interstitial carbon impurity at an asymmetric coincidence boundary (Σ33, 33.6°) with ($\bar{2}$ $\bar{1}$3 5)/($\bar{3}$ $\bar{3}$ 2) planes in bcc molybdenum, site ranked 24 of 76 from the most stable by a learned potential, 0.72 solute atoms per nm²; PBEsol (remark: not checked against measurements); solute energy relative to that at its most favourable site in bulk Mo (negative values indicate a segregation tendency): -1.53 eV